First-principles data

BaTa$_{2}$O$_{6}$ (No. 193); r²SCAN; static dielectric constant κ: 14.4 [experimental value: BaTa2O6 (phase not stated): static permittivity = 22 (film)]